We ran r2SCAN meta-GGA on an O atom (bonded to 1 In and 3 Ga; 3.27 Å from the defect) at an O vacancy (charge +2; the missing O was bonded to 1 In and 2 Ga; nearest metals In at 1.8 Å, Ga at 1.9 Å, Ga at 2.2 Å, Ga at 3.5 Å and Zn at 3.7 Å) in amorphous InGaZnO_x (In/Ga/Zn molar ratio 1/2/1) (remark: not checked against measurements; a learned potential made the glass; includes a lasting rearrangement of the glass; without the cell's charged background, about 0.2 eV higher per unit of positive charge; with the core hole its sign may differ) and found that its initial-state O 1s binding-energy shift (relative to its element's mean in the defect-free film) is 0.06 eV and its initial-state O 1s binding-energy shift (relative to the same atom without the defect) is 0.11 eV.

We ran r2SCAN meta-GGA on an O atom (bonded to 1 In, 1 Ga and 2 Zn; 3.91 Å from the defect) at interstitial H (charge -1; as a hydroxyl; nearest metals Ga at 2.4 Å, Ga at 2.5 Å, Zn at 2.8 Å, Ga at 2.9 Å and Ga at 3.1 Å) in InGaZnO4 with an amorphous structure (remark: not checked against measurements; a learned potential made the glass; metals trap two of the electrons, and in HSE06 such forms are almost never as stable as charge +1; without the cell's charged background, about 0.2 eV higher per unit of positive charge; with the core hole its sign may differ) and found that its initial-state O 1s binding-energy shift (relative to its element's mean in the defect-free film) is 0.20 eV and its initial-state O 1s binding-energy shift (relative to the same atom without the defect) is -0.59 eV.

When an O atom (bonded to 2 Ga and 1 Zn; 3.03 Å from the defect) at an O vacancy holding one H (charge +1; as H on metal; the missing O was bonded to 1 In and 2 Ga; nearest metals Ga at 2.0 Å, In at 2.0 Å, Ga at 2.4 Å, Ga at 3.5 Å and Zn at 3.5 Å) in amorphous In-Ga-Zn oxide (In:Ga:Zn = 2:3:1) is calculated with r2SCAN meta-GGA (remark: not checked against measurements; a learned potential made the glass; without the cell's charged background, about 0.2 eV higher per unit of positive charge; with the core hole its sign may differ), the initial-state O 1s binding-energy shift (relative to its element's mean in the defect-free film) is -0.25 eV and the initial-state O 1s binding-energy shift (relative to the same atom without the defect) is 0.31 eV.

When an O atom (bonded to 1 In and 3 Ga; 3.07 Å from the defect) at an O vacancy holding one H (charge +1; as H on metal; the missing O was bonded to 3 In and 1 Ga; nearest metals Ga at 1.8 Å, In at 2.3 Å, In at 2.4 Å, Ga at 3.2 Å and In at 3.3 Å) in amorphous In-Ga oxide (In:Ga = 1:1) is calculated with r2SCAN meta-GGA (remark: not checked against measurements; a learned potential made the glass; without the cell's charged background, about 0.2 eV higher per unit of positive charge; with the core hole its sign may differ), the initial-state O 1s binding-energy shift (relative to its element's mean in the defect-free film) is 0.46 eV and the initial-state O 1s binding-energy shift (relative to the same atom without the defect) is -0.12 eV.

When an O atom (bonded to 1 Ga and 2 Zn; 2.90 Å from the defect) at an O vacancy (charge +2; the missing O was bonded to 4 Zn; nearest metals Zn at 1.9 Å, Zn at 2.4 Å, Zn at 2.7 Å, Zn at 2.8 Å and Ga at 3.1 Å) in amorphous Ga-Zn mixed oxide with a molar Ga-to-Zn ratio of 1:5 is calculated with r2SCAN meta-GGA (remark: not checked against measurements; a learned potential made the glass; includes a lasting rearrangement of the glass; without the cell's charged background, about 0.2 eV higher per unit of positive charge; with the core hole its sign may differ), the initial-state O 1s binding-energy shift (relative to its element's mean in the defect-free film) is -0.60 eV and the initial-state O 1s binding-energy shift (relative to the same atom without the defect) is -0.47 eV.

We ran r2SCAN meta-GGA on an O atom (bonded to 1 In and 2 Ga; 3.36 Å from the defect) at an O vacancy holding one H (charge -1; as H on metal; the missing O was bonded to 3 Ga; nearest metals Ga at 1.4 Å, In at 2.1 Å, Zn at 2.4 Å, Ga at 3.3 Å and Ga at 3.4 Å) in amorphous InGaZnO_x (In/Ga/Zn molar ratio 1/3/2) (remark: not checked against measurements; a learned potential made the glass; metals trap two of the electrons, and in HSE06 such forms are almost never as stable as charge +1; without the cell's charged background, about 0.2 eV higher per unit of positive charge; with the core hole its sign may differ) and found that its initial-state O 1s binding-energy shift (relative to its element's mean in the defect-free film) is 0.14 eV and its initial-state O 1s binding-energy shift (relative to the same atom without the defect) is -0.14 eV.

When an O atom (bonded to 3 In and 1 Zn; 3.75 Å from the defect) at interstitial H (charge +1; as a hydroxyl; nearest metals In at 2.6 Å, In at 2.6 Å, In at 2.7 Å, In at 3.1 Å and In at 3.3 Å) in amorphous InGaZnO_x (In/Ga/Zn molar ratio 3/1/2) is calculated with r2SCAN meta-GGA (remark: not checked against measurements; a learned potential made the glass; without the cell's charged background, about 0.2 eV higher per unit of positive charge; with the core hole its sign may differ), the initial-state O 1s binding-energy shift (relative to its element's mean in the defect-free film) is 0.32 eV and the initial-state O 1s binding-energy shift (relative to the same atom without the defect) is 0.10 eV.

When an O atom (bonded to 2 In and 1 Zn; 3.35 Å from the defect) at an O vacancy holding two H (charge +2; as one H on metal and a hydroxyl; the missing O was bonded to 3 In and 1 Zn; nearest metals In at 2.1 Å, In at 2.1 Å, In at 2.6 Å, Zn at 2.7 Å and In at 3.6 Å) in amorphous In-Ga-Zn oxide (In:Ga:Zn = 5:1:3) is calculated with r2SCAN meta-GGA (remark: not checked against measurements; a learned potential made the glass; includes a lasting rearrangement of the glass; without the cell's charged background, about 0.2 eV higher per unit of positive charge; with the core hole its sign may differ), the initial-state O 1s binding-energy shift (relative to its element's mean in the defect-free film) is -0.69 eV and the initial-state O 1s binding-energy shift (relative to the same atom without the defect) is -0.13 eV.

We ran r2SCAN meta-GGA on an O atom (bonded to 3 In and 1 Ga; 2.46 Å from the defect) at an O vacancy holding one H (charge -1; as H on metal; the missing O was bonded to 4 In; nearest metals Ga at 1.7 Å, In at 1.7 Å, In at 1.8 Å, In at 3.2 Å and Zn at 3.6 Å) in amorphous In-Ga-Zn oxide (In:Ga:Zn = 4:1:1) (remark: not checked against measurements; a learned potential made the glass; it may ionize in a larger cell; metals trap two of the electrons, and in HSE06 such forms are almost never as stable as charge +1; without the cell's charged background, about 0.2 eV higher per unit of positive charge; with the core hole its sign may differ) and found that its initial-state O 1s binding-energy shift (relative to its element's mean in the defect-free film) is 0.07 eV and its initial-state O 1s binding-energy shift (relative to the same atom without the defect) is -0.26 eV.

When an O atom (bonded to 1 In and 2 Ga; 2.84 Å from the defect) at an O vacancy holding one H (charge +1; as H on metal; the missing O was bonded to 3 In and 1 Ga; nearest metals Ga at 1.7 Å, In at 2.2 Å, In at 2.5 Å, Ga at 3.3 Å and In at 3.4 Å) in amorphous In-Ga mixed oxide with a molar In-to-Ga ratio of 3:1 is calculated with r2SCAN meta-GGA (remark: not checked against measurements; a learned potential made the glass; without the cell's charged background, about 0.2 eV higher per unit of positive charge; with the core hole its sign may differ), the initial-state O 1s binding-energy shift (relative to its element's mean in the defect-free film) is 0.41 eV and the initial-state O 1s binding-energy shift (relative to the same atom without the defect) is 0.08 eV.

We ran r2SCAN meta-GGA on an O atom (bonded to 1 Ga and 3 Zn; 3.02 Å from the defect) at interstitial H (charge -1; as H on metal; nearest metals Zn at 1.6 Å, Zn at 1.6 Å, In at 2.7 Å, Zn at 3.1 Å and Zn at 3.2 Å) in amorphous InGaZnO_x (In/Ga/Zn molar ratio 1/3/6) (remark: not checked against measurements; a learned potential made the glass; usually not the lowest form at this charge; includes a lasting rearrangement of the glass; without the cell's charged background, about 0.2 eV higher per unit of positive charge; with the core hole its sign may differ) and found that its initial-state O 1s binding-energy shift (relative to its element's mean in the defect-free film) is -0.19 eV and its initial-state O 1s binding-energy shift (relative to the same atom without the defect) is -0.03 eV.

When an O atom (bonded to 1 In and 2 Ga; 3.93 Å from the defect) at interstitial H (charge -1; as a hydroxyl; nearest metals In at 2.4 Å, In at 2.5 Å, In at 2.6 Å, Ga at 2.8 Å and In at 3.1 Å) in amorphous In-Ga mixed oxide with a molar In-to-Ga ratio of 2:1 is calculated with r2SCAN meta-GGA (remark: not checked against measurements; a learned potential made the glass; the structure isn't a minimum in HSE06; it may ionize in a larger cell; metals trap two of the electrons, and in HSE06 such forms are almost never as stable as charge +1; without the cell's charged background, about 0.2 eV higher per unit of positive charge; with the core hole its sign may differ), the initial-state O 1s binding-energy shift (relative to its element's mean in the defect-free film) is -0.53 eV and the initial-state O 1s binding-energy shift (relative to the same atom without the defect) is 0.04 eV.

We ran PBEsol on HSE06 geometries on the model's only O atom bonded to two Al in the amorphous Al2O3 in a stack of Al2O3/4H-SiC(0001) interface (remark: atoms' shifts narrowly missed their lab check; one small model of the interface) and found that its initial-state O 1s binding-energy shift (relative to the mean line inside the amorphous Al2O3) is -0.90 eV.

We ran r2SCAN meta-GGA on an O atom (of a hydroxyl; neighbours In at 2.24 Å (which has 6 O), In at 2.28 Å (6 O), In at 2.36 Å (6 O); H at 0.974 Å; 0.97 Å from the defect) at interstitial H (charge +1; as a hydroxyl; nearest metals In at 2.5 Å, In at 2.6 Å, In at 2.7 Å, In at 2.9 Å and In at 3.1 Å) in amorphous InGaZnO_x (In/Ga/Zn molar ratio 10/1/1) (remark: not checked against measurements; a learned potential made the glass; includes a lasting rearrangement of the glass; without the cell's charged background, about 0.2 eV higher per unit of positive charge; with the core hole its sign may differ) and found that its initial-state O 1s binding-energy shift (relative to its element's mean in the defect-free film) is 1.18 eV and its initial-state O 1s binding-energy shift (relative to the same atom without the defect) is 1.33 eV.

We ran r2SCAN meta-GGA on an O atom (bonded to 1 In, 1 Ga and 1 Zn; to 2 In, 1 Ga and 1 Zn without the defect; 2.60 Å from the defect) at an O vacancy (charge +2; the missing O was bonded to 1 In, 1 Ga and 1 Zn; nearest metals Zn at 2.2 Å, In at 2.2 Å, Ga at 2.3 Å, Zn at 3.3 Å and In at 3.4 Å) in amorphous InGaZnO_x (In/Ga/Zn molar ratio 4/2/3) (remark: not checked against measurements; a learned potential made the glass; without the cell's charged background, about 0.2 eV higher per unit of positive charge; with the core hole its sign may differ) and found that its initial-state O 1s binding-energy shift (relative to its element's mean in the defect-free film) is 0.33 eV and its initial-state O 1s binding-energy shift (relative to the same atom without the defect) is -0.18 eV.

We ran r2SCAN meta-GGA on an O atom (bonded to 3 In and 1 Zn; 2.85 Å from the defect) at an O vacancy (charge 0; the missing O was bonded to 3 In; nearest metals In at 1.4 Å, In at 2.1 Å, In at 2.4 Å, In at 3.3 Å and In at 3.3 Å) in amorphous In-Zn mixed oxide with a molar In-to-Zn ratio of 2:1 (remark: not checked against measurements; a learned potential made the glass; with the core hole its sign may differ) and found that its initial-state O 1s binding-energy shift (relative to its element's mean in the defect-free film) is 0.61 eV and its initial-state O 1s binding-energy shift (relative to the same atom without the defect) is 0.01 eV.